Calculated properties

GGA-PBEsol predicts that wurtzite GaN with 41.7% La on the cation sublattice (fully relaxed Ga28La20N48 supercell, one special quasi-random structure) (remark: not checked against measurements) has an a-axis length of 3.540 Å and a unit-cell dimension along the c axis of 5.532 Å.
rev-vdW-DF2//r²SCAN+rVV10 gives Mo(110) slab, initially bare, with Cl surface coverage of 14.3 atoms per square nanometre (0.84 nm² surface cell) (remark: a rebuilt layer, which a real surface needn't reach; r2SCAN+rVV10 missed its lab check on level shifts) a Φ of 5.76 eV and a work-function difference, modified minus unmodified surface of 0.99 eV.
r²SCAN predicts that Ru at an interstitial site in m-hafnium oxide (N↑ − N↓ equivalent to 2 μB at q = +4 and 1 μB at q = +3) (remark: an unsure charge correction; such energies were too low in their lab check) has a vertical photoluminescence energy for electron capture at charge +4 of 3.29 eV.
transition-state theory on optB88-vdW//r²SCAN+rVV10 (no better than guessing on published processes) predicts that the initial uptake of bis(cyclopentadienyl)cobalt after the inhibitor butanethiol (100 Pa; a layer with a one-molecule gap in each cell wherever it stays) on pristine Cu(111) compared to a-SiO2 with a surface OH density of 4.1 per nm² (gas-phase precursor at a pressure of 10 Pa) (remark: r2SCAN+rVV10 missed its lab check on sticking probabilities; first steps on ideal surfaces, not a film's selectivity; one patch of a glass that a learned potential made; the slab has a lower form; this approach missed its lab check on selectivity; uptake on Cu(111) is rough) has a log10 of the Cu(111)/SiO2 uptake rate ratio at 150 °C of -17.7 and a log10 of the Cu(111)/SiO2 uptake rate ratio at 250 °C of -15.5.
r²SCAN gives N(i) diffusion in A-lanthanum oxide (path: the lowest for long-range travel within one plane, charge +3) (remark: not checked against measurements) a lowest principal value of the elastic dipole difference, saddle point minus orientation-averaged ground state (positive = expansive) of -3.1 eV, a middle principal value of the elastic dipole difference between the transition state and the orientational average of the ground state, positive for expansion of -1.9 eV and a highest principal value of the activation elastic dipole tensor (saddle point minus orientation-averaged ground state, positive for expansion) of 5.9 eV.
RPBE//rev-vdW-DF2 gives atomic O adsorbate on the NiSi2(111) surface with Si termination (remark: the same calculation in rev-vdW-DF2 missed its lab check) a formation energy ΔEf with respect to gaseous H2O and H2 of 0.11 eV.
LAK on r²SCAN geometries predicts that a Ga atom (neighbours O at 1.90, 1.92, 1.95, 1.99 and 2.01 Å; nearest metal Ga at 2.83 Å; 4.2 Å from the defect) at interstitial H (charge 0; as H on metal; nearest metals Ga at 1.8 Å, Ga at 2.2 Å, Ga at 2.6 Å, Ga at 2.8 Å and Ga at 3.4 Å) in amorphous Ga2O3 (remark: a learned potential made the glass; the isotropic part lacks core polarization; this form is never the stable one in HSE06) has an isotropic component of the ⁶⁹Ga hyperfine coupling tensor of 10.9 MHz, a gallium-69 principal hyperfine value of least magnitude of 9.6 MHz, a principal ⁶⁹Ga HFCC (middle in magnitude) of 9.6 MHz and a principal ⁶⁹Ga hyperfine coupling constant of largest magnitude of 13.4 MHz.
r²SCAN on r²SCAN+rVV10 geometries gives a slab model of the tetragonal ZrO2 (112) surface (P42/nmc, free-standing, 8 cation layers) (H2O adsorbed on both surfaces at 3 per 37 Å² each, indexed to lattice parameters 3.6, 3.6 and 5.2 Å) (remark: not checked against measurements; it may have no barrier to the lower form; some molecules are loosely bound and turn easily; sensitive to the arrangement of H; only metastable) an absolute vacuum-level difference between the two surfaces of 0.00 eV.
r²SCAN gives Ca at an interstitial site in silicon (N↑ − N↓ equivalent to 0 μB at q = +2 and 1 μB at q = +1) (remark: the carrier changes its orbital on the way; depends on the cell's size; from an extrapolated curve; such barriers missed their lab check, and real ones can be far lower) a ΔEb for hole capture, q = +1 (classical, from potential energy curves along the configuration coordinate) of 1.61 eV.
r²SCAN gives a Ga atom (neighbours O at 1.82, 1.85, 1.86 and 1.92 Å; nearest metal Zn at 2.86 Å; 4.12 Å from the defect) at an O vacancy (charge +1; the missing O was bonded to 2 In and 1 Ga; nearest metals In at 1.7 Å, Ga at 1.9 Å, In at 2.3 Å, Ga at 3.7 Å and Ga at 3.7 Å) in amorphous InGaZnO4 (remark: not checked against measurements; a learned potential made the glass; this method's Ga and In couplings were 30 to 70% too small in two measured radicals; the isotropic part lacks core polarization; this form is never the stable one in HSE06) an isotropic component of the ⁶⁹Ga hyperfine coupling tensor of 63.2 MHz, a gallium-69 principal hyperfine value of least magnitude of 60.3 MHz, a principal ⁶⁹Ga HFCC (middle in magnitude) of 60.5 MHz and a principal ⁶⁹Ga hyperfine coupling constant of largest magnitude of 68.9 MHz.
DD-PBE0 on HSE06 geometries predicts that a missing Ga atom adjacent to a missing P atom in gallium phosphide (charge +1, spin 1/2, about Cs symmetry, nucleus: Ga with 4 P at 2.31 to 2.41 Å, 4.48 Å from the atom with the most spin, mean of 2 alike) (remark: the isotropic part lacks core polarization) has an A_iso(⁶⁹Ga) of -15.4 MHz and an anisotropic part (A∥ − a_iso)/2 of the ⁶⁹Ga hyperfine interaction of -0.42 MHz.
HSE06 on r²SCAN geometries predicts that an O atom (bonded to 2 In, 1 Ga and 1 Zn; 3.32 Å from the defect) at an O vacancy (charge +2; the missing O was bonded to 4 In; nearest metals In at 1.8 Å, In at 2.2 Å, In at 2.2 Å, In at 2.8 Å and In at 3.6 Å) in a-In–Ga–Zn–O with cation ratio In:Ga:Zn = 5:1:6 (remark: such values missed their lab check; a learned potential made the glass; includes a lasting rearrangement of the glass) has a ¹⁷O quadrupolar coupling constant C_Q of -3.50 MHz.